Calculated properties

At the PET-MAD-S 1.6 (machine-learned potential) level, AuCu2SbS4 [#121] (uniaxially strained by +2% along [001], zero transverse strain) (remark: without LO-TO splitting) shows a maximum zone-center phonon frequency (no LO-TO splitting) of 307 cm-1.

According to optPBE-vdW, alpha-magnesium chloride (under +5.4% shear between [1-100] and [11-20]) (remark: without LO-TO splitting) has a maximum zone-center phonon frequency (no LO-TO splitting) of 342 cm-1.

According to r2SCAN meta-GGA, Ti2Se3 [#167] (-0.5% (0001) biaxial strain) (remark: without LO-TO splitting) has a maximum zone-center phonon frequency (no LO-TO splitting) of 313 cm-1.

At the HSE06 hybrid DFT level, CaZn3Ge [#99] (remark: without LO-TO splitting) shows a maximum zone-center phonon frequency (no LO-TO splitting) of 213 cm-1.

According to rVV10, gamma-GaSe [R3m] (+1% uniaxial strain along [1-100]) (remark: without LO-TO splitting) has a maximum zone-center phonon frequency (no LO-TO splitting) of 285 cm-1. Experiment gives unstrained GaSe (γ, R3m) a highest zone-centre phonon of 307.4 cm⁻¹ (single crystal, 298 K, A1 mode, Raman scattering).

According to SevenNet-l3i5+D3(BJ) (machine-learned potential), Cd2Sn2As2BiSb [C2] (+2.4% uniaxial strain along [100]) (remark: without LO-TO splitting) has a maximum zone-center phonon frequency (no LO-TO splitting) of 195 cm-1.

According to DFT (PBEsol), Mg5NiO6 [C2/m] (remark: without LO-TO splitting) has a maximum zone-center phonon frequency (no LO-TO splitting) of 550 cm-1.

At the r2SCAN meta-GGA level, MgYScHfO6 [#146] (-3.6% biaxial strain parallel to (0001), zero out-of-plane strain) (remark: without LO-TO splitting) shows a maximum zone-center phonon frequency (no LO-TO splitting) of 739 cm-1.

According to HSE03, MoAl5 [#38] (remark: without LO-TO splitting) has a maximum zone-center phonon frequency (no LO-TO splitting) of 356 cm-1.

At the HSE06 hybrid DFT level, BaPb2MgO [#123] (remark: without LO-TO splitting) shows a maximum zone-center phonon frequency (no LO-TO splitting) of 330 cm-1.

According to DFT (PBEsol), MgCdHg3S5 [#160] (-3% (10-10) biaxial strain) (remark: without LO-TO splitting) has a maximum zone-center phonon frequency (no LO-TO splitting) of 362 cm-1.

At the PET-OMat-S (machine-learned potential) level, CsVBr6 [#12] (with the lattice vectors of CsVCl6) (remark: without LO-TO splitting) shows a maximum zone-center phonon frequency (no LO-TO splitting) of 232 cm-1.

At the DFT (PBEsol) level, NaBi2TaO6 [#146] (+3% (10-10) biaxial strain) (remark: without LO-TO splitting) shows a maximum zone-center phonon frequency (no LO-TO splitting) of 705 cm-1.

According to r2SCAN meta-GGA, RuCu2 [#164] (remark: without LO-TO splitting) has a maximum zone-center phonon frequency (no LO-TO splitting) of 241 cm-1.

According to HSE06 hybrid DFT, VCo3Al2 [#123] (uniaxial strain ∥ [001]: +2.4%) (remark: doubtful: the run may have ended in a false, metastable or unconverged electronic or spin state; without LO-TO splitting) has a maximum zone-center phonon frequency (no LO-TO splitting) of 332 cm-1.

At the DFT (PBEsol) level, MgCu5 [#65] (remark: without LO-TO splitting) shows a maximum zone-center phonon frequency (no LO-TO splitting) of 316 cm-1.

According to AM05, Ag4CuNCl2 [#71] (remark: without LO-TO splitting) has a maximum zone-center phonon frequency (no LO-TO splitting) of 811 cm-1.

At the PET-OMat-S (machine-learned potential) level, Ta2ZrN3 [#190] (remark: without LO-TO splitting) shows a maximum zone-center phonon frequency (no LO-TO splitting) of 644 cm-1.

At the MACE-MPA-0 (machine-learned potential) level, Sc2TiS4 [#65] (remark: without LO-TO splitting) shows a maximum zone-center phonon frequency (no LO-TO splitting) of 341 cm-1.

At the DFT (PBEsol) level, CaHOF [#160] (+1.6% (0001) biaxial strain) (remark: without LO-TO splitting) shows a maximum zone-center phonon frequency (no LO-TO splitting) of 3436 cm-1.

According to DFT (PBEsol), HfPd2Si [#194] (remark: without LO-TO splitting) has a maximum zone-center phonon frequency (no LO-TO splitting) of 309 cm-1.

According to r2SCAN meta-GGA, LaOF [P4/nmm] (remark: without LO-TO splitting) has a maximum zone-center phonon frequency (no LO-TO splitting) of 497 cm-1.

According to DFT (PBEsol), Cr2Zn [#139] (remark: not the ground state; doubtful; without LO-TO splitting) has a maximum zone-center phonon frequency (no LO-TO splitting) of 303 cm-1.

At the PET-OMat-S (machine-learned potential) level, NiMoO3 [#148] (-1% (0001) biaxial strain) (remark: doubtful: it relaxed to a cell whose proportions differ from the given one's by over 8%; without LO-TO splitting) shows a maximum zone-center phonon frequency (no LO-TO splitting) of 609 cm-1.